{"compound": "cobalt monosilicide", "space_group": "P2₁3", "system": "freestanding 0.66-nm-thick (100)-oriented thin film, 12 at. layers, each face Co/Si-term. and cut 0.87 Å above next Co/Si layer, ordered N(ads) on top face, 5.2 at./nm², T = 300 K, I ∥ lower-conductance in-plane <100>", "method": "PBEsol on rescaled r²SCAN geometries", "remark": "not checked against measurements; functionals differ widely on its moments", "Sharvin conductance per unit width with E_F shifted by -0.2 eV [G₀/nm]": 1.03, "Sharvin conductance per unit width with E_F shifted by -0.1 eV [G₀/nm]": 2.44, "Sharvin conductance per unit width with E_F shifted by +0.1 eV [G₀/nm]": 2.21, "Sharvin conductance per unit width with E_F shifted by +0.2 eV [G₀/nm]": 2.32}
{"compound": "monoclinic gallium oxide", "system": "sulfur replacing oxygen, at the 4i position with 3 Ga nearest neighbours at 1.91 Å on average", "method": "HSE06", "remark": "an unsure finite-size correction; the host's gap may be too narrow", "E(+6/+2) - E_VBM [eV]": 1.34, "E_CBM - E(+6/+2) [eV]": 2.89}
{"compound": "polar orthorhombic (Pca21) ZrO₂ with Zn on 6.25% of the cation sites and compensating vacancies on 3.12% of the O sites", "system": "unstressed, one Zr₃₀Zn₂O₆₂ SQS, uniform polarization inversion, polar → tetragonal → reversed polar", "method": "LDA", "remark": "not checked against measurements", "ferroelectric switching barrier [meV per formula unit]": 7.9, "energy of the polarization-reversed state with respect to the starting state, for a fixed dopant arrangement [meV per formula unit]": 0.9, "spontaneous polarization P_s (half the switched charge along c) [μC/cm²]": 46.2}
{"compound": "Mg and Zr co-doped wurtzite AlN (8.33% and 8.33% of cation sites, respectively)", "system": "(0001) film, +3% biaxial strain, one Al₄₀Mg₄Zr₄N₄₈ SQS, single-domain", "method": "PBEsol", "remark": "not checked against measurements", "e33 piezoelectric coefficient [C/m2]": 2.97, "e31 piezoelectric coefficient [C/m2]": -0.58, "e15 piezoelectric coefficient [C/m2]": -0.14, "effective piezoelectric stress coefficient e31,f of a clamped film [C/m2]": -2.37}
{"compound": "FeSi-type RuSi", "space_group": "P213", "system": "Te on Si's site", "method": "r²SCAN with HSE06 band edges", "remark": "an unsure finite-size correction; spin-orbit coupling matters here, and is left out; a level near a band edge may be too shallow; a charge may not be stable; this method missed its lab check", "E(+2/+1) - E_VBM [eV]": 0.57, "E_CBM - E(+2/+1) [eV]": 0.17}
{"compound": "ordered In₀.₁₂₅Al₀.₈₇₅N", "space_group": "Cm", "system": "carbon replacing indium, ordered alloy, chemical potentials referenced to the elemental phases", "method": "r²SCAN with HSE06 band edges", "remark": "not checked against measurements", "E_form (E_F at midgap) [eV]": 2.71, "ground-state defect charge for E_F − E_V = E_g/2 [e]": 1}
{"compound": "unsupported (110) nanosheet comprising 3 cationic layers of m-ZrO₂ (P21/c)", "system": "clean surface", "method": "HSE06 on r²SCAN+rVV10 geometries", "remark": "not checked against measurements", "surface energy (mean of both faces) [J m⁻²]": 1.70, "ΔE vs. bulk monoclinic (P21/c) [meV per cation]": 1365.1, "absolute difference in E_vac between the top and bottom surfaces [eV]": 0.12}
{"compound": "t-Hf₀.₅Zr₀.₅O₂ (101) slab in vacuum (P42/nmc, 2 cation layers)", "system": "Miller indices referred to a 3.6 × 3.6 × 5.2 Å cell, alternating Hf and Zr planes, clean surface", "method": "HSE06 on r²SCAN+rVV10 geometries", "remark": "not checked against measurements; the k-mesh can miss a band edge", "ionisation energy on the higher-vacuum-level side [eV]": 7.85, "IE (lower-E_vac face) [eV]": 7.81, "electron affinity of the surface with the higher vacuum level [eV]": 2.25, "E_vac − E_CBM on the side where the vacuum level is lower [eV]": 2.22, "calculated electronic band gap (counting any surface states) [eV]": 5.59}
{"compound": "CH2NH2 adsorbed on Si-terminated ZrSi2(021) (axes c < a < b)", "method": "rev-vdW-DF2", "d(C_ads–Si_surf), shortest [Å]": 1.93, "d(N_ads–Zr_surf), shortest [Å]": 2.40, "C–H bond distance in the adsorbate [Å]": 1.10, "C–N bond distance in the adsorbate [Å]": 1.49, "N–H bond distance in the adsorbate [Å]": 1.03}
{"compound": "gas-phase reaction GeH3(NH2) → GeH2 + NH3", "method": "transition-state theory on ωB97M-V//PBE0-D3(BJ)", "remark": "not checked against measurements", "base-10 logarithm of the high-pressure limiting rate constant (in s⁻¹) at 200 °C": -13.2, "base-10 logarithm of the high-pressure limiting rate constant (in s⁻¹) at 300 °C": -8.5, "base-10 logarithm of the high-pressure limiting rate constant (in s⁻¹) at 400 °C": -5.2}
{"compound": "bare (111)-oriented iridium surface", "system": "ordered monolayer of the thiol C18H38S (R-SH → RS* + ½ H2, R = octadecyl), coverage 4.49 molecules nm⁻², 2 per surface cell", "method": "rev-vdW-DF2", "number of gauche defects in the chains [per cell]": 0, "average number of bonds between adsorbate and surface, N_b [per molecule]": 3, "average length of the bonds between the molecule's sulfur and surface iridium [Å]": 2.55}
{"compound": "aqueous SiF-Si across the dimer of a nine-atom cage cut from Si(100) and capped with H", "system": "before any attack on the bond shown by the dash", "method": "B3LYP-D4/C-PCM", "r(Si–Si_leaving) [Å]": 2.380}
{"compound": "ZB GaN containing 12.5% calcium and 12.5% silicon (cation basis)", "system": "zero external stress, random alloy modelled by one Ga₃₆Ca₆Si₆N₄₈ SQS", "method": "r²SCAN+rVV10", "remark": "not checked against measurements", "lattice constant a [Å]": 4.534}
{"compound": "gas-phase reaction HfCpEt3 → HfCpHEt2 + C2H4", "method": "ωB97M-V//PBE0-D3(BJ)", "remark": "not checked against measurements", "reaction enthalpy at 298 K [kJ mol⁻¹]": 116.0, "Δ_rG (298 K, 1 bar) [kJ mol⁻¹]": 77, "Δ_rG (500 K, 1 bar) [kJ mol⁻¹]": 47, "Δ_rG (700 K, 1 bar) [kJ mol⁻¹]": 18}
{"compound": "the gas-phase ion-pair formation e⁻ + InMe2(NSi2H6) → InMe2⁺ + NSi2H6⁻ + e⁻", "method": "PBE0-D3(BJ)//ωB97X-D3(BJ)", "remark": "not checked against measurements", "thermochemical onset at 0 K [eV]": 6.50}
{"compound": "the reaction AlBrCl* → AlBr* + Cl* on Al-terminated Al3Ti(110)", "method": "optB88-vdW//rev-vdW-DF2", "remark": "the same calculation in rev-vdW-DF2 missed its lab check", "activation barrier relative to the adsorbed reactant [eV]": 0.38}
{"compound": "gaseous Pd(O2CH)2", "system": "name: bis(formato)palladium", "method": "binary-encounter-Bethe (BEB) theory on Hartree-Fock orbitals with an ωB97M-V threshold", "remark": "not checked against measurements; Hartree-Fock's electronic state may differ from DFT's", "electron-impact ionization rate constant (Maxwellian EEDF, T_e = 2 eV) [m³/s]": 1.6e-16, "electron-impact ionization rate constant (Maxwellian EEDF, T_e = 3 eV) [m³/s]": 1.5e-15, "electron-impact ionization rate constant (Maxwellian EEDF, T_e = 5 eV) [m³/s]": 1.1e-14, "electron-impact ionization rate constant (Maxwellian EEDF, T_e = 10 eV) [m³/s]": 7e-14}
{"compound": "SiF4 adsorbed on Mo(110)", "method": "detailed balance with unit sticking on r²SCAN+rVV10//rev-vdW-DF2", "remark": "the same calculation in rev-vdW-DF2 missed its lab check on binding energies", "log10(k_des/s⁻¹) at 200 °C": 11.8, "log10(k_des/s⁻¹) at 300 °C": 12.2, "log10(k_des/s⁻¹) at 400 °C": 12.5}
{"compound": "alpha-Al2O3", "space_group": "R-3c", "system": "interstitial Ru, net spin 1 μB at charge +3 and 0 μB at charge +2, in a metastable form at charge +3", "method": "DD-r²SCAN", "remark": "such values missed their lab check", "Franck–Condon relaxation energy in charge state +3 after a vertical transition from charge state +2 [eV]": 1.15, "S (q = +3, from the q = +2 geometry)": 13, "ħΩ (charge +3, +3/+2 configuration coordinate) [meV]": 80, "Franck–Condon relaxation energy in charge state +2 after a vertical transition from charge state +3 [eV]": 1.18, "S (q = +2, from the q = +3 geometry)": 13, "ħΩ (charge +2, +3/+2 configuration coordinate) [meV]": 81}
{"compound": "wurtzite aluminum nitride", "system": "tantalum replacing aluminum, charge q = 0, 2S = 2, n_def = 1×10²⁰ cm⁻³, direction-averaged", "method": "r²SCAN + T-matrix and Boltzmann transport", "remark": "this method missed its lab check; leaves out scattering by the defect's spin or reorientation", "lattice thermal conductivity at 300 K with a boundary scattering length of 20 nm [W/mK]": 27.7, "lattice thermal conductivity at 300 K with a boundary scattering length of 100 nm [W/mK]": 53.4, "lattice thermal conductivity at 300 K with a boundary scattering length of 1000 nm [W/mK]": 74.9}
{"compound": "Si(OEt)4 adsorbed on bare NiAl(110)", "system": "molecularly adsorbed at 1.08 per nm²", "method": "r²SCAN+rVV10", "remark": "this method missed its lab check; partly dissociated, with a bond stretched by over 18%", "ΔE_ads (negative means binding) [eV]": -1.57}
{"compound": "gas-phase reaction Ga(OEt) → Ga(OH) + C2H4", "method": "transition-state theory on ωB97M(2)//PBE0-D3(BJ)", "remark": "not checked against measurements", "base-10 logarithm of the high-pressure limiting rate constant (in s⁻¹) at 200 °C": -16.2, "base-10 logarithm of the high-pressure limiting rate constant (in s⁻¹) at 300 °C": -10.9, "base-10 logarithm of the high-pressure limiting rate constant (in s⁻¹) at 400 °C": -7.2}
{"compound": "hydroxylated α-cristobalite SiO₂(101) (single silanols, 4.9 OH/nm²)", "system": "band of the O-H stretch of weakly hydrogen-bonded OH bonded to Hf and Si (one mode per cell) at the reacting site after the step Hf-O-H* + ZrCl4 → Hf-O-ZrCl3* + HCl (earlier: HfCl4 binds at O-H and loses Cl as HCl, then H2O replaces the grafted group's Cl with OH, releasing HCl (three times)), 1.6 nm² surface cell", "method": "r²SCAN+rVV10", "remark": "such values missed their lab check in r2SCAN+rVV10; the product may have lower forms", "ω_harm [cm-1]": 3550, "harmonic frequency of the deuterated isotopologue (D replacing H) [cm-1]": 2585}
{"compound": "the gas-phase reaction Sn(hfac)2 → Sn(hfac) + hfac", "system": "hfac: hexafluoroacetylacetonato", "method": "a collision-limit estimate on ωB97M-V//PBE0-D3(BJ)", "remark": "not checked against measurements", "log₁₀ of the upper-bound high-pressure-limit rate coefficient in s⁻¹ at 200 °C": -20.7, "log₁₀ of the upper-bound high-pressure-limit rate coefficient in s⁻¹ at 300 °C": -13.4, "log₁₀ of the upper-bound high-pressure-limit rate coefficient in s⁻¹ at 400 °C": -8.2}
{"compound": "Ta-terminated rock-salt TaN(111) / L12 Al3Sc(111) junction", "system": "stack order bottom → top, 13:4 coincidence-lattice match, strained by at most 1.6%, twist angle 14° between consecutive crystals' close-packed rows", "method": "r²SCAN + Landauer transport", "remark": "this method missed its lab check on sharp joins of pure metals; an idealized interface", "RA product [fΩ m²]": 2.06, "mean electron reflection coefficient for incidence from the bottom TaN layer [%]": 81.6, "mean electron reflection probability for incidence from the upper Al₃Sc [%]": 43.8, "Landauer conductance per unit area [×10¹⁵ S/m²]": 0.3036}
{"compound": "gas-phase reaction ZrCp2Cl2 → ZrCpCl2 + Cp", "method": "ωB97M-V//PBE0-D3(BJ)", "remark": "not checked against measurements", "bond dissociation enthalpy at 298 K [kJ mol⁻¹]": 370.3, "Δ_rG (298 K, 1 bar) [kJ mol⁻¹]": 304, "Δ_rG (500 K, 1 bar) [kJ mol⁻¹]": 260, "Δ_rG (700 K, 1 bar) [kJ mol⁻¹]": 217}
{"compound": "SrAg₂Si₂", "space_group": "I4/mmm", "method": "RPBE", "remark": "not checked against measurements", "combined area of the spin-up and spin-down Fermi surfaces [Å⁻²]": 19.3, "average Fermi velocity [×10⁵ m/s]": 8.49, "N(E_F) [states/(eV atom)]": 0.302}
{"compound": "zinc-blende Si₀.₅Ge₀.₅", "space_group": "F4̄3m", "system": "interstitial iron atom, atomically ordered alloy, net magnetization 3 μB/cell (q = +1), 2 μB/cell (q = 0)", "method": "DD-r²SCAN", "E(+1/0) - E_VBM [eV]": 0.45, "donor ionization energy (+1/0) [eV]": 0.64}
{"compound": "BaSnO₃ perovskite", "system": "(001)-oriented film under -1% biaxial strain, space group I4/mcm", "method": "PBEsol", "remark": "not checked against measurements; functionals give different space groups", "strain energy E_strain relative to the zero-stress cell [meV per formula unit]": 10.5, "mean in-plane stress (positive for tension) [GPa]": -2.7}
{"compound": "ruthenium", "space_group": "P6₃/mmc", "system": "interstitial carbon atom", "method": "PBEsol + defect scattering theory", "Tr(Δρ_0)/(3c) (c → 0) [μΩ cm per at.%]": 3.25}
{"compound": "SnF₄(001) surface", "system": "reaction Sn(NMe2)* + F* + Ga(NMe2)3(g) → Sn(NMe2)2* + GaF(NMe2)2(g) at a top Sn atom (originally bonded to 6 F), 1.65 nm² supercell", "method": "rev-vdW-DF2//r²SCAN+rVV10", "remark": "not checked against measurements; a state may be metastable", "ΔE_uptake of the ligand [eV]": -0.38}
{"compound": "RuH2(PF3)3 adsorbed on Al-terminated RuAl(100)", "method": "RPBE//rev-vdW-DF2", "remark": "the same calculation in rev-vdW-DF2 missed its lab check", "ΔE_form (ref. Ru(s), HF(g), PH₃(g), H₂(g)) [eV]": -5.12}